{"compound": "a 5-layer stack of H-MoTe2 in AbA CaC AbA BcB CaC stacking", "system": "sites lettered from the bottom, anions in capitals", "method": "rev-vdW-DF2", "remark": "not checked against measurements; sensitive to the choice of valence shells", "spacing between the facing atomic planes of layers 1 and 2 (from the bottom) [Å]": 3.442, "spacing between the facing atomic planes of layers 2 and 3 (from the bottom) [Å]": 3.443, "spacing between the facing atomic planes of layers 3 and 4 (from the bottom) [Å]": 3.439, "spacing between the facing atomic planes of layers 4 and 5 (from the bottom) [Å]": 3.439}
{"compound": "3-layer stack of α-In2Se3-type Ga2Se3 (fourfold side down) in AbBcA BcCaB CaAbC stacking", "system": "stacking sequence read from the bottom up, capital letters denote anions", "method": "r²SCAN+rVV10", "remark": "rough, as the gap is nearly or fully closed", "spacing between the facing atomic planes of layers 1 and 2 (from the bottom) [Å]": 3.228, "spacing between the facing atomic planes of layers 2 and 3 (from the bottom) [Å]": 3.222}
{"compound": "3-layer stack of α-In2Se3-type In2S3 (fourfold side down) in AbBcA BaAcB AbBcA stacking", "system": "stacking sequence read from the bottom up, capital letters denote anions", "method": "optB86b-vdW", "remark": "not checked against measurements; rough, as the gap is nearly or fully closed", "spacing between the facing atomic planes of layers 1 and 2 (from the bottom) [Å]": 2.916, "spacing between the facing atomic planes of layers 2 and 3 (from the bottom) [Å]": 2.915}
{"compound": "MoS2 (6 layers) in stacking configuration AbA→BcB→CaC→AbA→CaC→AbA", "system": "stacking sequence read from the bottom up, capital letters denote anions", "method": "r²SCAN+rVV10", "spacing between the facing atomic planes of layers 1 and 2 (from the bottom) [Å]": 3.103, "spacing between the facing atomic planes of layers 2 and 3 (from the bottom) [Å]": 3.094, "spacing between the facing atomic planes of layers 3 and 4 (from the bottom) [Å]": 3.093, "spacing between the facing atomic planes of layers 4 and 5 (from the bottom) [Å]": 3.096, "spacing between the facing atomic planes of layers 5 and 6 (from the bottom) [Å]": 3.105}
{"compound": "4-layer GaSe stack with AbbA BccB AbbA BaaB stacking", "system": "stacking sequence read from the bottom up, capital letters denote anions", "method": "LDA", "remark": "not checked against measurements", "spacing between the facing atomic planes of layers 1 and 2 (from the bottom) [Å]": 3.095, "spacing between the facing atomic planes of layers 2 and 3 (from the bottom) [Å]": 3.095, "spacing between the facing atomic planes of layers 3 and 4 (from the bottom) [Å]": 3.144}